With HISS, we obtain for (O2)_i in low-density a-InGaZnO4 (ρ = 5.53 g cm⁻³) (void-adjacent site where it sits as triplet O2 in charge state 0, one O not bonded to any metal, the other bonded to Zn at 2.28 Å) (remark: a learned potential made the glass; not checked against measurements, and a related check on crystals missed; one site in one model) an effective electron correlation energy (U) of 0.86 eV.